Simulation summary

Crystal	Space group	System	Theory	Voronoi spin population of the atom [electrons]
monoclinic HfO2	P21/c	Ba on Hf's site next to a vacancy of O, charge -3, spin 1/2, on the O site with 3 Hf at a mean 2.08 Å, about C1 symmetry, nucleus: Hf with 7 O at 2.05 to 2.24 Å, 3.49 Å from the atom with the most spin	DD-PBE0 on HSE06 geometries	0.006
4H-SiC	P63mc	Sc on Si's site next to interstitial O, 4H polytype, charge 0, spin 1/2, on the quasi-cubic site of Si, about Cs symmetry, nucleus: C with 4 Si at 1.88 to 1.89 Å, 2.87 Å from the atom with the most spin, mean of 2 alike	r2SCAN on HSE06 geometries	0.044